Calculated properties

We ran r²SCAN+U+rVV10 shifted to the HSE06 gap on FeGe2F6 (space group C2/c, #15) and found that its refractive index at 589 nm normal to the bc plane is 1.79, its refractive index for 589 nm light polarised parallel to the b-axis is 1.83 and its refractive index along the c axis at 589 nm is 2.66. When Y2CuGe6 (space group Amm2, #38) is calculated with DFT-r2SCAN, the (ρλ)_max (worst transport axis) is 36.6 ×10⁻¹⁶ Ω m². We ran DFT-r2SCAN on Hf3ZrSi2 (space group Fmm2, #42) and found that its C44 is 90.2 GPa, its C55 is 125 GPa and its C66 is 127 GPa. We ran DFT-r2SCAN on YNi4Zn (space group F-43m) and found that its imaginary dielectric function ε2 (interband only) at 3 eV is 9.6 and its imaginary dielectric function ε2 (interband only) at 5 eV is 8.1.